Calculated properties

Formula  Symmetry  Functional  Remark  DOS near EF (about ±0.4 eV) [states/eV per atom]
In2PSb  R3m, no. 160  WC  doubtful  0.058